Computed values

orthorhombic CaLi₄P₂ [Cmmm, No. 65] | PET-MAD-S 1.6 (machine-learned potential) (remark: without LO-TO splitting) | highest-frequency Γ mode without LO–TO splitting 411 cm-1
rhombohedral ordered PbSe₀.₆Te₀.₄ [R3̄m, No. 166] | DFT-PBEsol | volume 30.3 Å³/atom
orthorhombic BiNS₂F₆ [Cmmm, No. 65] | HSE06+D3 | longest F bond length in the first coordination shell 2.003 angstrom
cubic TiFeCoGe [F4̄3m, No. 216] | DFT-r2SCAN | elastic stiffness coefficient c12 174.3 GPa | elastic stiffness coefficient c44 122.5 GPa | largest local spin magnetic moment μ_spin 0.890 μ_B | Poisson's ratio (Hill) 0.320 | longitudinal acoustic velocity (polycrystalline average) 6.276 km/s | isotropic aggregate V_S 3.231 km/s
In2SnGeTe4 [P1] | MACE-MPA-0 (machine-learned potential) | volume 30.5 Å³/atom
rhombohedral Ba₆Re₂N₆O [R3̄, No. 148] | DFT-PBEsol | volume 21.3 Å³/atom
tetragonal TaRu₅CoAl₅ [I4̄m2, No. 119] | DFT-PBEsol | lowest zone-center optical phonon frequency (negative if imaginary) 117.5 cm-1
trigonal InGa₂NAs₂ [P3m1, No. 156] | DFT-HSE06 (remark: doubtful: it includes the strain energy of another functional's geometry) | formation energy from the elements -0.03 eV per atom
trigonal B₆P₃NSb₂ [P3m1, No. 156] | DFT-HSE06 | calculated band gap 0.00 eV
monoclinic Ge₆SnSi₃C₆ [Pm, No. 6], biaxial ε_∥ = +1%, (001) plane | DFT-HSE06 | calculated direct gap E_g,dir 0.854 eV | ΔE vs. the undeformed cell 3.157 meV per atom | direction-averaged in-plane stress σ_ip (positive for tension) 3.655 GPa
tetragonal ZnHg₄Se₂Te₃ [I4̄m2, No. 119], biaxial ε_∥ = -1%, (001) plane | MACE-MPA-0 (machine-learned potential) | ΔE vs. the undeformed cell 0.826 meV per atom | direction-averaged in-plane stress σ_ip (positive for tension) -0.400 GPa
Hf3ZrC2 [Pm] | vdW-DF | near-Fermi-level density of states (DOS, window half-width ≈ 0.4 eV) 0.552 states/eV per atom